First-principles data

When SrCu2O2 (I4_1/amd) (+1% biaxial strain in the (001) plane) is calculated with DFT (PBEsol), the calculated band gap is 1.79 eV. As measured, unstrained SrCu2O2 (I41/amd) has a band gap of 3.3 eV (298 K). When Au2Mo2O7 (P-1) (on the lattice of Ag2Mo2O7) is calculated with PBE0-1/3 (remark: doubtful: a control may not isolate what it is meant to, or may not be quite as described), the calculated band gap is 3.67 eV. We ran r2SCAN meta-GGA on Pd6AlPb (Amm2) and found that its D(E) averaged from about 0.4 eV below to about 0.4 eV above EF is 0.618 states/eV per atom. When CsNa2As (R3m) is calculated with RPA@r2SCAN, the formation enthalpy is -0.48 eV/atom. When GeIn2Te4 (R-3m) is calculated with rev-vdW-DF2, the formation enthalpy is -0.19 eV/atom. When Sc4Pt2PdNi (R-3m) (at 12 GPa) is calculated with DFT (PBEsol), the average volume per atom is 15.6 A^3/atom. We ran r2SCAN meta-GGA on LuNbO4 (P2/c) and found that its Voigt–Reuss–Hill shear modulus is 71.77 GPa, its E_Hill is 188.9 GPa, its isotropic Poisson ratio (VRH) is 0.316, its polycrystalline longitudinal sound velocity is 5.858 km/s and its polycrystalline shear wave velocity is 3.040 km/s. When SrCaTi4O8 (Amm2) is calculated with MACE-MPA-0 (machine-learned potential), the formation enthalpy is -3.07 eV/atom. We ran PET-MAD-S 1.6 (machine-learned potential) on NbCoGe (Pnma) (+1.5% uniaxial strain along [001]) and found that its average volume per atom is 14.0 A^3/atom. We ran CHGNet 0.3.0 (machine-learned potential) on AgCuHgGeSe4 (Ama2) (+1.2% uniaxial strain along [100]) and found that its average volume per atom is 25.8 A^3/atom. We ran optB88-vdW on KHBr2 (I4/mcm) and found that its formation enthalpy is -1.48 eV/atom. We ran DFT (PBEsol) on La2Al2Pb3Ge (P3m1) and found that its D(E) averaged from about 0.2 eV below to about 0.2 eV above EF is 0.551 states/eV per atom. We ran PET-OMat-S (machine-learned potential) on Rh2Cu2Zn (R-3m) (remark: without LO-TO splitting) and found that its ω_max(Γ) is 234 cm^-1. We ran DFT (PBEsol) on Ti4ZnSiC2 (P-6m2) and found that its calculated band gap is 0.00 eV. When BaSrCaFeS6 (P4_2/mmc) is calculated with SOGGA, the net spin moment is 0.31 μB/atom. We ran DFT (PBEsol) on Ti3VO8 (Pm) and found that its formation enthalpy is -2.92 eV/atom. When MgCdTe2 (Amm2) is calculated with PET-MAD-S 1.6 (machine-learned potential), the Voigt–Reuss–Hill shear modulus is 7.85 GPa, the E_Hill is 20.87 GPa, the isotropic Poisson ratio (VRH) is 0.330, the polycrystalline longitudinal sound velocity is 2.571 km/s, the polycrystalline shear wave velocity is 1.296 km/s and the Debye characteristic temperature from elastic data is 132.5 K. We ran MS-PBEl on Fe2MnPd (Fm-3m) (at 20 GPa) and found that its D(E) averaged from about 0.2 eV below to about 0.2 eV above EF is 1.117 states/eV per atom, its ⟨vF⟩ is 2.331 10⁵ m/s, its spin polarization around the Fermi energy is -2.89 % and its largest local spin magnetic moment μ_spin is 2.636 μB. We ran MACE-MPA-0+D3(BJ) (machine-learned potential) on Na3Ba3As2Bi (P-62m) and found that its average volume per atom is 31.1 A^3/atom. We ran HLE17 on In2NBi (P3m1) and found that its D(E) averaged from about 0.2 eV below to about 0.2 eV above EF is 0.368 states/eV per atom. We ran N12 on HgCu2SbS4 (I-42m) and found that its D(E) averaged from about 0.2 eV below to about 0.2 eV above EF is 0.417 states/eV per atom. We ran HSE06 hybrid DFT on Na3PuO4 (Fmmm) (+3.6% biaxial strain in the (001) plane, other dimensions held) and found that its largest local spin magnetic moment μ_spin is 3.488 μB. We ran DFT (PBEsol) on MnFeSn (Pnma) and found that its net spin moment is 1.64 μB/atom. We ran LAK on Ti4InSn (P-6m2) and found that its D(E) averaged from about 0.2 eV below to about 0.2 eV above EF is 0.894 states/eV per atom.